Calculated properties

bare Ru(0001) slab, one impact of a neutral 25 eV H atom, impacting along the normal, in-plane distances 0.77 Å from the uppermost Ru and 1.30 Å from an Ru 2.0 Å below the top, at 0 K, when the force on the projectile peaks
functional: r²SCAN molecular dynamics
remark: one trajectory, not a mean; leaves out the loss to the electrons, which may be larger
force acting on the projectile: 104.0 eV/Å
separation between the projectile and its nearest Ru neighbour: 0.83 angstrom
vertical distance of the projectile below the host's top atom (negative above it): 1.25 angstrom
projectile kinetic energy: 6.40 eV

clean Si0.5Ge0.5(100) p(2x2) slab with tilted dimers, one impact of a neutral 15 eV Ar atom, incident along the normal, aimed at a point 0.1 Å from the highest atom, which is Ge, on a line that passes 0.09 Å from Ge at the top and 1.84 Å from Ge 1.7 Å below the top, slab at 0 K, at the moment of the greatest force on the projectile
functional: r²SCAN molecular dynamics
remark: one trajectory, not a mean
force acting on the projectile: 29.5 eV/Å
separation between the projectile and its nearest Ge neighbour: 1.64 angstrom
projectile kinetic energy: 2.56 eV